First-principles data

WMoS₂Se₂ [P3m1], at 2 GPa by GLLB-SC => electron effective mass m* 0.52 m_0
Li₄Ag₂ZnGa [R3m] by GGA-PBEsol => V/N 14.8 Å^3/atom